Simulation summary

Crystal & Space group & Method & Theoretical VBM–CBM gap [eV] \\
\hline
In$_{4}$NP$_{2}$Sb & Pmm2, #25 & GGA-PBEsol & 0.00 \\